First-principles data

compound  space group  theory  V/N [Å³/atom]
Rh2Co3  R-3m  r²SCAN  12.3
As1 Cs1 P1 S7 V1  P1, no. 1  r²SCAN  26.7
Cs2 K1 Li3 O12 Se3  Imm2, no. 44  r²SCAN+D3(BJ)-ATM  18.8
C3 N6 Y2  R-3c, no. 167  MACE-MPA-0 (machine-learned potential)  16.3
Ga2PAs  P4/mmm  LDA  17.3
Co3 Pt1 Sn2 U4  Amm2, no. 38  SevenNet-0 (machine-learned potential)  19.3
NdO2 (neodymium dioxide)  C2/m, no. 12  PET-OMat-S+D3(BJ) (machine-learned potential)  14.5
AgIn2AsSe2  I-4m2  GGA-PBEsol  27.7